Computed values

Sn4Te3Se in Cmmm
functional: r2SCAN+rVV10
remark: metallic, and in good metals electrons carry most of the heat
Pugh's ratio B/G: 1.53
longitudinal sound velocity v_L: 3.77 km s⁻¹
S-wave velocity V_S: 2.23 km s⁻¹
average acoustic velocity: 2.47 km s⁻¹
Debye temperature θ_D: 235 K
minimum phonon thermal conductivity: 0.47 W/(m K)

LiDyP4O12 in No. 15
functional: r²SCAN
incompressibility: 61 GPa

AgAu3Sn in No. 63
functional: r²SCAN
ρλ product along the least favorable axis: 19.6 ×10⁻¹⁶ Ω m²

Ti2AuSn in I4/mmm
functional: r²SCAN
abs(m_spin) on Ti (SOC): 1.05 μ_B

NbPd2Pt in I4/mmm
functional: r²SCAN
niobium 4d density of states at the Fermi energy per eV per niobium atom: 1.10
palladium 4d density of states at the Fermi energy per eV per palladium atom: 0.17
platinum 5d density of states at the Fermi energy per eV per platinum atom: 0.23

BaNi(SeO3)2 in No. 62
functional: r2SCAN+U
m_h* (∥ c): 2.5 mₑ
hole effective mass along a: 3.3 mₑ
m_h* along b: 8.2 mₑ

SrCaGa in No. 12
functional: r²SCAN
size of the Ca NMR quadrupolar coupling C_Q: 1.23 MHz
highest-frequency Ca NQR line: 0.264 MHz
EFG tensor eigenvalue V_zz for Ga: -1.72 ×10²¹ V/m²
asymmetry parameter η of the Ga EFG tensor: 0.98
size of the Ga NMR quadrupolar coupling C_Q: 7.09 MHz
highest-frequency Ga NQR line: 4.07 MHz

RbBiZn2Br8 in R-3
functional: r2SCAN shifted to the HSE06 gap with spin–orbit coupling
calculated E_onset − E_g: 0.03 eV
absorption threshold for vertical transitions at α = 10 μm⁻¹: 3.25 eV
direct absorption coefficient at 589 nm: 0.00 per μm
ideal solar cell efficiency for a 0.5 μm thick absorber with direct absorption only: 8.2 %

Li6CdPb in No. 166
functional: r²SCAN
plasma energy ħω_p: 5.06 eV
RMS Fermi velocity: 7.38 ×10⁵ m/s
bulk resistivity × electron mean free path: 15.2 ×10⁻¹⁶ Ω m²
ω_p,min: 4.42 eV
largest principal plasma frequency: 5.35 eV
electrical resistivity times electron mean free path (ρ·λ) for transport along the best axis: 14.0 ×10⁻¹⁶ Ω m²

CaGeF6 in No. 225
functional: r²SCAN
formation energy per atom: -3.3 eV/atom

LaAg5Al2 in Immm
functional: r²SCAN
aluminum 3p occupation number per atom: 2.5
band center ε_3p − E_F of occupied Al states: -2.66 eV

K2PdS2 in No. 71
functional: r²SCAN
EFG tensor eigenvalue V_zz for K: 1.56 ×10²¹ V/m²
asymmetry parameter η of the K EFG tensor: 0.39
size of the K NMR quadrupolar coupling C_Q: 2.27 MHz
highest-frequency K NQR line: 1.16 MHz
EFG tensor eigenvalue V_zz for S: -9.54 ×10²¹ V/m²
asymmetry parameter η of the S EFG tensor: 0.34